DFT results

Formula; Space group; System; Theory; Remark; Net spin moment of the cell [μB]
Co6SiGe2; P-62m; zinc replacing germanium (Zn(Ge)), 1-in-6 replacement; DFT (PBEsol); doubtful; 15.86